rev-vdW-DF2//r2SCAN+rVV10 predicts that an inhibitor layer of phenol (bound by phenol → C6H5O* + H*, opening a bond of the surface) on methylated amorphous SiO2 (a model of SiOCH), with 2.8 Si-CH3 and 1.4 OH per nm² (1.45 nm² cell) (remark: r2SCAN+rVV10 missed its lab check on layers' densities and losses; one patch of a glass that a learned potential made; the slab may have a lower form; this layer may not form) has a saturation coverage (until sites run out or further molecules gain over 0.5 eV less than the first) of 3.4 molecules per nm².
optB88-vdW//r2SCAN+rVV10 gives an inhibitor layer of 1-hexyne (bound by BuCCH → C6H9* + ½ H2) on clean (111) surface of copper (1.48 nm² cell) (remark: r2SCAN+rVV10 missed its lab check on layers' densities and losses) a saturation coverage (until sites run out or further molecules gain over 0.8 eV less than the first) of 6.1 molecules per nm².